Sb$_4$PTe$_7$ (P-3m1, #164); r2SCAN+rVV10; ε″ (interband, 3 eV) 9.7; ε″ (interband, 5 eV) 2.3
AlPt$_2$Y$_6$ (Immm, #71); r2SCAN meta-GGA; ε″ (interband, 0.5 eV) 63; ε″ (interband, 0.75 eV) 46; ε″ (interband, 1 eV) 39; ε″ (interband, 1.25 eV) 33; ε″ (interband, 1.5 eV) 25; ε″ (interband, 2 eV) 15
ZrBiSi$_2$O$_8$ (I-4m2, #119); r2SCAN meta-GGA; ε″ (interband, 3 eV) 0.97; ε″ (interband, 5 eV) 0.49
AgPtYLa (F-43m, #216); r2SCAN meta-GGA; ε″ (interband, 0.5 eV) 95; ε″ (interband, 0.75 eV) 40; ε″ (interband, 1 eV) 18; ε″ (interband, 1.25 eV) 12; ε″ (interband, 1.5 eV) 9.1; ε″ (interband, 2 eV) 7.1
InAu$_2$Mg (P2/m, #10); r2SCAN meta-GGA; ε″ (interband, 3 eV) 4.7; ε″ (interband, 5 eV) 3.1
SnBF$_4$ (P2$_1$/c, #14); r2SCAN meta-GGA; ε″ (interband, 3 eV) 2.3; ε″ (interband, 5 eV) 1.3
Pt$_3$NiLa$_4$ (Pmm2, #25); r2SCAN meta-GGA; ε″ (interband, 3 eV) 13; ε″ (interband, 5 eV) 8.1
Ga$_3$Nb$_2$ (Fdd2, #43); r2SCAN meta-GGA; ε″ (interband, 0.5 eV) 59; ε″ (interband, 0.75 eV) 41; ε″ (interband, 1 eV) 31; ε″ (interband, 1.25 eV) 24; ε″ (interband, 1.5 eV) 22; ε″ (interband, 2 eV) 19